First-principles data

Formula	Space group	System	Method	Result
Sr2Rh3Cu(11-23) slab	R-3m, No. 166	-	r2SCAN	E_vac − EF 3.05 eV
Cu4ZrS4	I-42m, No. 121	-	r2SCAN	mass per unit volume 4.72 g/cm3; formation energy with respect to competing phases 121 meV atom⁻¹; E_coh per atom 4.32 eV atom⁻¹
GeAs2Se4(0001) slab	R-3m, No. 166	-	r2SCAN+rVV10	semilocal EA 4.56 eV; semilocal IP 5.04 eV
ordered CuIn0.5Al0.5Te2	I-4, No. 82	Fe at the Cu position	the study of a defect (r2SCAN+rVV10, against HSE06's band edges)	defect formation energy at mid-gap under the most favorable growth conditions 0.73 eV